Calculated properties

1. MgCdZn4P4 (C2/m): HSE06 (remark: doubtful: it includes the strain energy of another functional's geometry) formation energy referenced to the P-3m1 phases of MgZn2P2 and CdZn2P2 4.772 meV atom⁻¹
2. Mg4Cd2Y3Ag3 (Imm2): r2SCAN ΔEf -0.22 eV/atom
3. TiGeO4 (C2/m), (110) surface plane, 10.5 Å thick film: HISS calculated electronic band gap 5.32 eV
4. CdZn2STe2 (I-4m2), (100) surface plane, 4.2 Å thick film: HSE06 surface energy γ 0.19 J/m2
5. NiSiP2 (P3m1), (11-20) surface plane, 5.2 Å thick film: PBEsol vacuum work function 4.92 eV
6. WMo4Ge10 (Fmmm): PBEsol average DOS within approximately ±0.4 eV of the Fermi level 0.262 states/eV per atom
7. La2NiGeO6 (C2/m): PBEsol (remark: not the ground state) largest on-site spin moment 1.550 μB
8. YTiGe (I4/mmm), (100) surface plane, 8.0 Å thick film: HSE06 vacuum work function 3.45 eV
9. carbon dioxide (C2): mBJ average electron effective mass 2.39 m₀
10. AgSeSTaO7 (Ama2): rev-vdW-DF2 average volume per atom 13.9 Å³ per atom
11. InAl2B2As5 (Cm), (010) surface, 7.5 Å film: HSE06 E_vac − E_VBM 5.62 eV
12. Sn3Ge4 (P1), As substituting for Sn (site 2 of 6), 1 in 12: LDA average DOS within approximately ±0.4 eV of the Fermi level 0.161 states/eV per atom